Crystal	Symmetry	System	Functional	Remark	Result
Ru(0001), with a quarter layer of O in hcp hollows (2×2)	-	band of the C-H stretch of CH bonded to two C and two Ru (one mode per cell) at the reacting site after the step RuCp2 → C10H9Ru* + H* (RuCp2 dissociates at a C-H bond of a ring), 1.0 nm² cell	rev-vdW-DF2	the product may have lower forms	average interatomic distance in the bonds that stretch 1.101 Å
cleavage of N(CH₃)₃* into CH₃N(CH₂)CH₃* and H* on the Al/Cu-terminated (101) surface of θ-phase CuAl₂	-	-	RPBE//rev-vdW-DF2	not checked against measurements	reaction energy with each species adsorbed separately 0.53 eV
B-Nb₂O₅	-	Sr substitutional on Nb	DFT (r2SCAN)	the spin is unsure	Sr site-projected magnetic moment inside the PAW augmentation sphere, defect charge 0 0.00 μB
amorphous In-Ga-Zn oxide (In:Ga:Zn = 1:3:6)	-	Ga atom (bonded to 4 O; 3.88 Å from the defect) at interstitial H (charge -1; as a hydroxyl; nearest metals Zn at 2.4 Å, Zn at 2.4 Å, Ga at 2.6 Å, In at 2.7 Å and Ga at 3.0 Å)	DFT (r2SCAN)	such values missed their lab check; a learned potential made the glass; metals trap two of the electrons, and in HSE06 such forms are almost never as stable as charge +1; includes a lasting rearrangement of the glass	⁷¹Ga quadrupole coupling constant (C_Q) 13.2 MHz; electric-field-gradient (EFG) asymmetry η 0.25
cubic BN	-	interstitial Ni (Niᵢ) diffusion, path: the lowest for long-range travel, charge +2	DFT (r2SCAN)	a rival form or path lies close; not checked against measurements	migration volume ΔVm = ∂Em/∂P 1.7 Å3; lowest slope of migration energy vs. tensile biaxial strain in the (001) plane among hop orientations -121 meV/%; strain derivative of the migration barrier for biaxial strain in the (001) plane (tensile positive), maximum over orientations -36 meV/%; minimum strain derivative of the migration barrier over orientations, uniaxial stress along [110] (tensile strain positive) -173 meV/%; largest (most positive) strain coefficient of the migration energy among orientations, under uniaxial tension along [110] 137 meV/%
hydroxylated monoclinic ZrO2(-111), with 4.5 bridging OH per nm²	-	surface Zr atom (bonded to 6 O, and to F of the adsorbate; 1.6 Å below the adsorbate-free surface's top heavy atom) beside intact adsorbed XeF2, coverage 0.75 per nm²	PBEsol ΔSCF on r2SCAN+rVV10 geometries	its lab check passed, but had no case like this; its calibration, in a metal, may not carry over; at best metastable, as a reacted form is lower; less sure for a transition metal in a compound	Zr 3d5/2 binding energy (referenced to the vacuum level of the adsorbate-free surface, calibrated to one measured line) 185.65 eV
single Co atom on freestanding 1H-MoSe₂ monolayer with two adjacent Se column vacancies (four Se atoms missing)	-	-	HSE06+rVV10 on r2SCAN+rVV10 geometries	not checked against measurements; the path didn't fully converge; assumes that the spin changes freely; leaving the opening costs more	Eb for penetration through the sheet, from the landing site 1.12 eV; through-sheet diffusion barrier from the deepest site 0.94 eV
amorphous Ga-Zn oxide (Ga:Zn = 5:1)	-	O atom (bonded to 2 Ga and 1 Zn; 2.91 Å from the defect) at an O vacancy with one H 2.2 Å away (charge -1; as H on metal; the missing O was bonded to 2 Ga and 1 Zn; the metals nearest to the vacant site are Ga at 1.4 Å, Ga at 1.6 Å, Zn at 2.4 Å, Ga at 2.7 Å and Zn at 3.1 Å)	HSE06 on r2SCAN geometries	such values missed their lab check; a learned potential made the glass; metals trap two of the electrons	¹⁷O quadrupolar coupling constant C_Q 5.22 MHz
(V_O + N) near the interface of β-Ga₂O₃(2̄01) with overlying amorphous Al₂O₃	-	1.1 Å into the a-Al₂O₃ from interface 1	TASK	one site in one model; a metastable level in HSE06; the glass itself may hold the carrier; the same calculation in HSE06 missed its lab check	ε(+2/+1) − E_VBM(β-Ga₂O₃) 0.93 eV
an extra Rh atom in amorphous SiOₓ with x = 1.75	-	mean over cells' lowest sites	HSE06 on r2SCAN geometries	not checked against measurements; the glass is a bond-switching model; charge or spin leaves the guest in some cells; an electronic state is unsure; inside a band	charge-state transition level (+3/+2) referenced to the VBM -0.62 eV
2H-WSe2	P63/mmc	N on Se's site, 2H polytype, at the measured lattice, charge -1, C3v symmetry, atom: the defect's N, with 3 W as neighbours	DFT (r2SCAN)	-	on-site force constant along the stiffest axis (all other atoms fixed) 16.7 eV/Å²; second-largest eigenvalue of the single-atom Hessian (all other atoms frozen) 16.5 eV/Å²; smallest eigenvalue of the on-site force-constant matrix with all other atoms held fixed 16.1 eV/Å²
Ga-Zn-O in the amorphous phase (Ga:Zn at. ratio 1:5)	-	Zn atom (bonded to 4 O; to 5 O without the defect; 2.40 Å from the defect) at an O vacancy (charge 0; the missing O was bonded to 5 Zn; nearest metals Zn at 1.9 Å, Zn at 2.0 Å, Zn at 2.1 Å, Zn at 2.4 Å and Zn at 2.6 Å)	DFT (r2SCAN)	such values missed their lab check; a learned potential made the glass	⁶⁷Zn NQCC (C_Q) -16.9 MHz; electric-field-gradient (EFG) asymmetry η 0.63
shorted capacitor of polar (Pca21) ZrO2 (001) on Ti-ended TiN(111) and under Mo(110)	-	8 cation planes thick, rock-salt TiN and bcc Mo strained to fit the film, abrupt single-domain model, polarization counted from cubic fluorite, polarized away from the top interface, planes counted from the interface that the polarization points away from	r2SCAN+rVV10	not checked against measurements	average cation Bader charge in cation layer 7 2.64 e; average cation Bader charge in cation layer 8 1.92 e
bixbyite In₂O₃	-	As substitutional on O, net magnetization 1 μB (q = +2), 0 μB (q = +1)	DFT (r2SCAN)	it has rearranged away from the named sites; one charge is never the lowest (negative U); this method missed its lab check	charge-state transition level (+2/+1) referenced to the VBM 0.87 eV; charge-state transition level (+2/+1) under the CBM 0.79 eV
amorphous SiO₂ surface with an OH density of 4.1 nm⁻²	-	reaction O-H* + O-SiH2Me* → (O)2SiHMe* + H2 (later ligand exchange; following O-H* + SiH3Me → O-SiH2Me* + H2; the grafted Si is bonded to one O of the surface), cell cross-section 1.45 nm² parallel to the surface	rev-vdW-DF2//r2SCAN+rVV10	r2SCAN+rVV10 missed its lab check on barriers; one patch of a glass that a learned potential made	Ea 1.30 eV; reverse barrier from the adsorbed products 2.01 eV
interstitially incorporated Ni in H-containing amorphous SiOCN (11% H)	-	Fermi level in the centre of the gap	DFT (r2SCAN)	not checked against measurements; the glass is a bond-switching model	equilibrium charge state 0.00 e
MgZnO₂	Pmc2₁, no. 26	interstitial Ag atom, atomically ordered alloy	HSE06 + a hydrogenic model with r2SCAN's band mass	a lower state may be missing; less sure for a partly filled d or f shell; the host's gap may be too narrow; this method missed its lab check	charge-state transition level (+1/0) referenced to the VBM 3.78 eV; charge-state transition level (+1/0) under the CBM 0.08 eV
zinc-blende GaP	F-43m	Ni on Ga's site, net spin 2 μB at charge -1 and 1 μB at charge -2	hybrid DFT (HSE06)	such barriers missed their lab check, and real ones can be far lower	ΔEb for electron capture, q = -1 (classical, from potential energy curves along the configuration coordinate) 0.47 eV; activation barrier for capture of an electron at charge -1, Marcus model 0.32 eV
perovskite BaTiO₃ where K substitutes for 4 Ba and Ta substitutes for 4 Ti, per 8 formula units	-	unstressed Cc phase, one quasi-random configuration, a ≤ b ≤ c in the pseudocubic frame	DFT-LDA	not checked against measurements; includes local shifts around the defects	average polar displacement of Ti along a 0.042 Å; mean Ti polar displacement along the b axis 0.095 Å; mean polar off-centring of titanium along the c axis 0.095 Å
H₃PO₄-aided aqueous reaction of water with the SiGe model cluster GeH₃-SiH₃ that breaks the Ge–Si bond	-	direct mechanism with no adduct intermediate, 3 additional explicit waters, etchant concentration 1 mol/L	r2SCAN-D4/SMD//B3LYP-D4	this method missed its lab check; the change with temperature is unreliable; ωB97M-V's barriers for Ge and SiGe are far above those from measured etch rates	log10 of the Eyring rate constant per bond (s⁻¹) at 80 °C and 1 M etchant -15.0; log10 of the Eyring rate constant per bond (s⁻¹) at 160 °C and 1 M etchant -11.4
orthorhombic Hf₀.₅Zr₀.₅O₂(100) slab supported on non-crystalline SiO₂	-	O atom (bonded to 2 Zr at 2.11 to 2.41 Å and 2 Hf at 2.16 to 2.27 Å; 2.2 Å from the defect's centre; 5.1 Å into the orthorhombic Hf0.5Zr0.5O2 from the interface) at an O vacancy (charge +2; 5.9 Å into the orthorhombic Hf0.5Zr0.5O2 from the interface) in a stack	HSE06 ΔSCF	atoms' shifts narrowly missed their lab check; one small model of the interface; the alloy is an ordered stand-in	O 1s XPS shift relative to the mean line of pristine orthorhombic Hf₀.₅Zr₀.₅O₂ 0.82 eV
clean gold (111) surface	-	ordered monolayer of the sulfonic acid C6H6O3S (R-SO3H → RSO3* + ½ H2, R = phenyl), surface density 3.43 molecules per nm², 1 in each cell	BEEF-vdW on rev-vdW-DF2 geometries	not checked against measurements; without the herringbone reconstruction	ΔE_rxn per molecule (vs uncoated surface + gas, negative if favourable) 0.03 eV; substrate work function before coating 5.37 eV
TiSi2	Cmcm	P migration by the interstitial mechanism, at rest P takes a site of Si and pushes that atom out	PBEsol on rescaled r2SCAN geometries	not checked against measurements; the lowest interstitial has a host atom off its site, which may take a high barrier to reach; in the undisturbed crystal it would dissolve less, bind to vacancies more strongly and perhaps move faster; a lower path may have been missed; reaching this path from the most stable site may cost more	migration energy for three-dimensional diffusion excluding zero-point energy 1.38 eV; 3D diffusion barrier with r2SCAN zero-point correction 1.38 eV
cubic Sc2O3	Ia-3	Rh on Sc's site, on the 8a site with 6 O neighbours at a mean 2.12 Å	r2SCAN with HSE06 band edges	such peaks were too low in GaN	peak emission energy Eem for electron capture at charge +1 (if radiative) 3.15 eV